Pd3Al (space group P4/mbm, #127), Ga dopant on an Al site, 1 in 8 | HSE (remark: doubtful: it includes the strain energy of another functional's geometry) | substitution energy 0.60 eV
CdZn3Se2Te2 (space group Pmm2, #25), As dopant on a Se site (next to 4 Zn), 1 in 8 | r²SCAN+SOC (remark: doubtful: it includes the strain energy of another functional's geometry) | substitution energy 1.83 eV
In2GaAs3 (space group R3, #146), Al dopant on a Ga site (site 1 of 2), 1 in 4 | SevenNet-l3i5 (machine-learned potential) | substitution energy -0.33 eV
NaH2I (space group P2_1/m, #11), Te dopant on an I site, 1 in 8 | r²SCAN+D3(BJ) | substitution energy 2.70 eV
SrCd2As2 (space group P-3m1), In substituting for Cd, 1 in 12 | PET-OMAD-S (machine-learned potential) | substitution energy 0.30 eV
Pt4S4Se3Te (space group P3m1, #156), Ga dopant on a Pt site (next to 6 Se), 1 in 12 | SevenNet-0 (machine-learned potential) (remark: doubtful: it includes the strain energy of another functional's geometry) | substitution energy 0.19 eV
Cu2ZnSnS4 (space group I-42m), Ru substituting for Sn, 1 in 4 | MS0 (remark: doubtful: it includes the strain energy of another functional's geometry) | substitution energy 1.16 eV
δ-Al3Ni2, Li dopant on a Ni site, 1 in 12 | r²SCAN | substitution energy 1.66 eV
La6GeTe3S2 (space group C2/m, #12), I dopant on a Te site (site 2 of 2), 1 in 9 | SCAN+rVV10 (remark: doubtful: it includes the strain energy of another functional's geometry) | substitution energy 0.49 eV
Nb4Mo3Cr (space group P4/mmm, #123), vanadium dopant on a Nb site (8-fold site), 1 in 16 | optB88-vdW (remark: doubtful: it includes the strain energy of another functional's geometry) | substitution energy 0.17 eV
Ni6AuIn3Sn2 (space group Pmm2), Ga substituting for Sn (site 1 of 2), 1 in 4 | r²SCAN+SOC (remark: doubtful: it includes the strain energy of another functional's geometry) | substitution energy -0.12 eV
CaSiO3-walstromite, Sr dopant on a Ca site (site 1 of 3), 1 in 6 | HSE | substitution energy 0.18 eV
LiNb3O8 (space group Cmcm), Pt substituting for Li, 1 in 4 | HSE | substitution energy 5.23 eV
L12 NbRu3, Zr dopant on a Ru site, 1 in 24 | rVV10 (remark: doubtful: it includes the strain energy of another functional's geometry) | substitution energy 0.09 eV
Ti4Ni3 (space group R-3), Hf substituting for Ti (site 1 of 3), 1 in 16 | PET-OMat-S (machine-learned potential) | substitution energy 0.61 eV
ThNiAl (space group P31m, #157), Ge dopant on an Al site, 1 in 9 | GGA-PBEsol | substitution energy -0.34 eV
Ge6Si5C (space group Pm, #6), Al dopant on a Si site (site 2 of 5), 1 in 10 | PET-MAD-S 1.6 (machine-learned potential) | substitution energy 0.62 eV
chalcopyrite CuInS2 (space group I-42d, #122), Bi dopant on an In site, 1 in 8 | HSE (remark: doubtful: it includes the strain energy of another functional's geometry) | substitution energy 1.85 eV
D022 TaPd3 (space group I4/mmm, #139), As dopant on a Ta site, 1 in 9 | r²SCAN+SOC (remark: doubtful: it includes the strain energy of another functional's geometry) | substitution energy 1.17 eV
In3Ga5Se4S4 (space group P1, #1), As dopant on a S site (site 2 of 4), 1 in 8 | DFT-LDA (remark: doubtful: it includes the strain energy of another functional's geometry) | substitution energy 1.85 eV
Ta3WO6 (space group R3, #146), vanadium dopant on a Ta site (site 3 of 3), 1 in 12 | r²SCAN+D3(BJ) | substitution energy -1.93 eV
Pb4SeTe3 (space group Pm, #6), Sn dopant on a Pb site (site 3 of 4), 1 in 16 | r²SCAN | substitution energy 0.53 eV
1T-NbSe2, Y dopant on a Nb site, 1 in 9 | HSE (remark: doubtful: it includes the strain energy of another functional's geometry) | substitution energy -1.40 eV
La3TiBi5 (space group P6_3/mcm, #193), K dopant on a La site, 1 in 12 | DFT-LDA (remark: doubtful: it includes the strain energy of another functional's geometry) | substitution energy 1.66 eV
purple plague (AuAl2) (space group Fm-3m), Cu substituting for Al, 1 in 32 | GGA-PBEsol (remark: doubtful) | substitution energy 1.02 eV
Ruddlesden-Popper Sr2TiO4 (space group I4/mmm), Cu substituting for Ti, 1 in 5 | GGA-PBEsol | substitution energy 9.55 eV
zinc-blende GaN (space group F-43m, #216), Cl dopant on a N site, 1 in 16 | OFR2 (remark: doubtful: it includes the strain energy of another functional's geometry) | substitution energy 4.42 eV
YAg6Al4 (space group P-6m2), Au substituting for Ag (11-fold site), 1 in 18 | mBEEF (remark: doubtful: it includes the strain energy of another functional's geometry) | substitution energy -0.84 eV
B20 CoSi (space group P2_13, #198), Ag dopant on a Si site, 1 in 16 | GGA-PBEsol (remark: doubtful) | substitution energy 3.38 eV
HfGa7 (space group Fm-3m, #225), Si dopant on a Ga site (next to 12 Ga), 1 in 28 | HSE (remark: doubtful: it includes the strain energy of another functional's geometry) | substitution energy 0.82 eV
kyanite (Al2SiO5) (space group P-1), W substituting for Al (site 1 of 4), 1 in 8 | vdW-DF2 (remark: doubtful: it includes the strain energy of another functional's geometry) | substitution energy 6.90 eV
Nb4O5 (space group P42/nmc), Bi substituting for Nb, 1 in 16 | AM05 (remark: doubtful: it includes the strain energy of another functional's geometry) | substitution energy 4.77 eV